First-principles data

[DFT (LDA)] Pb2ZrHfO6 (lead zirconium hafnium oxide) [Pm]: hole eff. mass (directional harmonic avg.) = 0.573 m_0
[rev-vdW-DF2] Ge2Ga2O5 [P-3m1], under 1.5 GPa pressure: hole eff. mass (directional harmonic avg.) = 1.014 m_0
[DFT-PBEsol] MgGeO3 [R32], -1.2% (0001) biaxial strain (remark: doubtful): hole eff. mass (directional harmonic avg.) = 2.474 m_0
[DFT-PBEsol] MnCr2O4 (manganese chromium oxide) [F-43m] (remark: doubtful): hole eff. mass (directional harmonic avg.) = 2.804 m_0
[DFT-PBEsol] AuSbV2O7 [C2], +3% (001) biaxial strain, out-of-plane dimension fixed (remark: doubtful): hole eff. mass (directional harmonic avg.) = 1.801 m_0
[DFT-PBEsol] SnGeO4 [I4_1md]: hole eff. mass (directional harmonic avg.) = 1.354 m_0
[DFT-PBE] TiSiC2 [P6_3mc] (remark: doubtful): hole eff. mass (directional harmonic avg.) = 1.636 m_0
[DFT-PBE] Hf2SnSiO8 [I-4m2]: hole eff. mass (directional harmonic avg.) = 3.099 m_0, C11 = 30.76 GPa, C12 = 391.9 GPa, C13 = 128.8 GPa, C33 = 412.1 GPa
[DFT-PBE] CaB2SnO6 [R-3], -1% (10-10) biaxial strain (remark: doubtful): hole eff. mass (directional harmonic avg.) = 2.529 m_0
[GLLB-SC] Pb2SSe [P-3m1]: hole eff. mass (directional harmonic avg.) = 0.316 m_0
[DFT-PBE] Lu2Hf2O7 pyrochlore (remark: doubtful): hole eff. mass (directional harmonic avg.) = 0.778 m_0
[DFT-PBE] Sc4InAl3N8 (scandium indium aluminum nitride) [C2/m], under uniaxial strain of -0.5% in the [100] direction: hole eff. mass (directional harmonic avg.) = 0.466 m_0, E(ε) − E(0) = 0.210 meV per atom, longitudinal stress in uniaxial tension (+) or compression (−) = -1.291 GPa
[GFN1-xTB (tight binding)] alpha-Si3N4 [P31c], under uniaxial strain of -0.5% in the [11-20] direction (remark: doubtful): hole eff. mass (directional harmonic avg.) = 2.494 m_0
[DFT-PBEsol] Sc3InN4 (scandium indium nitride) [R-3m]: hole eff. mass (directional harmonic avg.) = 0.388 m_0
[DFT-PBEsol] CdPbTe2 (cadmium lead telluride) [P3m1] (remark: doubtful): hole eff. mass (directional harmonic avg.) = 0.451 m_0
[DFT (LDA)] ZrMoO5 (zirconium molybdenum oxide) [I4mm], under 12 GPa pressure (remark: doubtful): hole eff. mass (directional harmonic avg.) = 1.631 m_0
[DFT-PBEsol] TiGeN2O [Cm], shear strain of +3% between the [001] and [010] directions: hole eff. mass (directional harmonic avg.) = 1.583 m_0, E(ε) − E(0) = 1.027 meV per atom, shearing stress = 0.780 GPa
[GFN1-xTB (tight binding)] TiO2 (titanium oxide) [P6_222], +2% (10-10) biaxial strain: hole eff. mass (directional harmonic avg.) = 2.793 m_0, E(ε) − E(0) = 3.469 meV per atom, mean biaxial stress (tension positive) = 1.633 GPa [lab value: unstrained TiO2 (anatase, I41/amd): hole mass 0.8 m_e (298 K)]
[DFT-PBEsol] MgGeV2O8 [Amm2]: hole eff. mass (directional harmonic avg.) = 1.643 m_0
[PW91] SnPtS2Se2, two-dimensional crystal, biaxial in-plane strain ε = +2.4%: hole eff. mass (directional harmonic avg.) = 0.459 m_0
[DFT-PBEsol] ScGa3O6 (scandium gallium oxide) [Cm], +2% (001) biaxial strain (remark: doubtful): hole eff. mass (directional harmonic avg.) = 1.036 m_0
[DFT-r2SCAN] 6H-SiC, +1.5% (0001) biaxial strain, out-of-plane dimension fixed: hole eff. mass (directional harmonic avg.) = 0.486 m_0 [lab value: SiC (6H, P63mc): hole mass 1 m_e (p-type, Hall measurements)]
[DFT-PBEsol] La2ScAlO6 (lanthanum scandium aluminum oxide) [R-3], under uniaxial strain of +1% in the [1-100] direction: hole eff. mass (directional harmonic avg.) = 1.361 m_0, E(ε) − E(0) = -0.558 meV per atom, longitudinal stress in uniaxial tension (+) or compression (−) = 2.232 GPa
[revPBE] Al4P3As [Cm], under uniaxial strain of -1.2% in the [010] direction: hole eff. mass (directional harmonic avg.) = 0.328 m_0